DFT results

trigonal Pd2RhSn3Y3 (P31m), point defect Ge_Sn, 1 in every 9 substituted by HSE06 → electronic DOS in a window of about ±0.4 eV centered on the Fermi energy 0.259 states/eV per atom
rhombohedral C4Hf2TaV (R-3m), point defect Nb_Hf, 1 in every 8 substituted by optB88-vdW → electronic DOS in a window of about ±0.4 eV centered on the Fermi energy 0.351 states/eV per atom
triclinic AgCu3In (P-1) by PBEsol → electronic DOS in a window of about ±0.4 eV centered on the Fermi energy 0.299 states/eV per atom
Ti5Pt3 (P-4m2), neutral Pt vacancy (14-fold site), 32-atom cell by r2SCAN → electronic DOS in a window of about ±0.4 eV centered on the Fermi energy 0.896 states/eV per atom